compound; method; result
NiCp adsorbed on Ni/Si-terminated NiSi(111); rev-vdW-DF2; "shortest bond from adsorbate Ni to surface Si 2.29 Å; shortest bond from adsorbate Ni to surface Ni 2.62 Å; longest Ni-C bond length within the adsorbate 2.16 Å; longest C-C bond length within the adsorbate 1.44 Å"
Ni(PF3)2(ads) on NiSi2(111) with Si termination; rev-vdW-DF2; "shortest bond from adsorbate Ni to surface Si 2.45 Å; shortest bond from adsorbate Ni to surface Ni 2.45 Å; longest Ni-P bond length within the adsorbate 2.09 Å; F-P bond length within the adsorbate 1.58 Å"
Ni(cyclo[C(CHCH3)CHCHCHCH])(EtCp) adsorbed on Ni-terminated δ-Ni2Si(100) (axes b < a < c); rev-vdW-DF2; "shortest bond from adsorbate Ni to surface Si 2.31 Å; shortest bond from adsorbate Ni to surface Ni 2.56 Å; shortest bond from adsorbate C to surface Ni 2.03 Å; longest C-C bond length within the adsorbate 1.53 Å; longest Ni-C bond length within the adsorbate 2.22 Å"